formula	space group	system	functional	remark	energy of substitution [eV]
Heusler Co₂MnGa	-	molybdenum replacing manganese, 1 of 8 replaced	optB88-vdW	doubtful: it includes the strain energy of another functional's geometry	0.3
LaYRu₂Zn intermetallic	Cm	titanium replacing yttrium, 1 of 6 replaced	MACE-MPA-0 (machine-learned potential)	-	0.8